## AgZn2InSe4 in #121, -4.5% biaxial strain in the (001) plane
HSE results
calculated band gap: 1.37 eV

## VReS3Se in #156, on the lattice of WReS3Se
r2SCAN+D3(BJ)+SOC results
calculated band gap: 0.00 eV

## Nb3Al5 in #65
HSE results
calculated band gap: 0.00 eV

## Ba2Zn3Ag in #166
HSE results
calculated band gap: 0.00 eV

## YAgCuSi2 in #119
DFT-LDA results
calculated band gap: 0.00 eV

## Ta3Pt4Cu in #47, on the lattice of Ta3Ru4Cu
HISS results
calculated band gap: 0.00 eV

## Ru4GeSi3 in R3
HISS results
calculated band gap: 0.95 eV

## NaInSe2 in #164, -3% biaxial strain in the (0001) plane, other dimensions held
r²SCAN results
calculated band gap: 1.65 eV